HSE06 hybrid DFT gives oxygen vacancy (V_O) close to the interface between amorphous SiO2 and amorphous InGaZnO4 (a-InGaZnO4 side, 1.2 Å from interface 2, site with 3 In nearest neighbors) (remark: one site in one model; a metastable level; the glass itself may hold the carrier; this method missed its lab check) a transition level above valence band of amorphous InGaZnO4 (+1/0) of 1.78 eV, a transition level below conduction band of amorphous InGaZnO4 (+1/0) of 0.84 eV, a transition level above valence band of amorphous SiO2 (+1/0) of 2.94 eV and a transition level below conduction band of amorphous SiO2 (+1/0) of 4.53 eV.